Calculated properties

Crystal & System & Theory & Remark & Frequency of resonant phonon scattering [THz] \\
\hline
4H-SiC & substitutional Ru impurity at the Si site (Ru(Si)), 4H, hex. Si lattice site, uncharged & HSE06 (partly with r2SCAN force constants) + T-matrix & not checked against measurements; from a small supercell, whose images affect the defect strongly & 4.5 \\